Computed values

At the PBEsol ΔSCF on r²SCAN+rVV10 geometries level, a C atom (in C6H16HfN2; bonded to 3 H and C; one of 2 alike) of the adsorbed product of the step O-H* + O-Hf(NEtMe)3* → (O)2Hf(NEtMe)2* + HNEtMe (earlier: Hf(NEtMe)4 binds at O-H and loses NEtMe as HNEtMe) on a-SiO2 with OH coverage of 4.1 nm⁻² (coverage 0.69 × 10¹⁴ cm⁻²) (remark: its lab check passed, but had no case like this; one small patch, and a learned potential made the glass; the surface is metastable, as it has a lower form; the product may have lower forms) shows a C 1s core-electron binding energy (CEBE) from the adsorbate-free substrate's vacuum level on a scale anchored to one measured line of 289.81 eV.